Computed values

We ran HSE on LaNdH2I4 [P-6m2] (remark: 4f levels left out) and found that its calculated band gap is 3.76 eV.

We ran HSE on K₃Ce₂PaSe₆ [C2/m, no. 12] and found that its calculated band gap is 0.00 eV.

When LiSnF3 [R3m] is calculated with HSE, the calculated band gap is 4.89 eV.

When Mn₂OF₃ [Pnma, no. 62] is calculated with HSE, the calculated band gap is 2.66 eV.

When Na₃Ag₅Br₈ [R3̄m, no. 166] is calculated with HSE, the calculated band gap is 2.52 eV.

When NaBiSnS3 [P21/m] is calculated with r2SCAN+rVV10, the calculated band gap is 1.56 eV.

We ran r²SCAN on Ag₃(PO₄)₂ [P2₁/c, no. 14] and found that its calculated band gap is 0.23 eV.

When Fe₄Ni₇Pd [P1̄, no. 2] is calculated with r²SCAN, the calculated band gap is 0.00 eV.

When Li₃PmBi₂S₆ [C2/m, no. 12] is calculated with HSE (remark: 4f levels left out), the calculated band gap is 2.71 eV.

When Na2Tl2OBr2 [I4/mmm] is calculated with HSE, the calculated band gap is 3.15 eV.

When Rb₃La₃PuO₈ [R3̄m, no. 166] is calculated with HSE, the calculated band gap is 3.12 eV.

When ScHS [P6̄m2, no. 187] is calculated with HSE, the calculated band gap is 1.71 eV.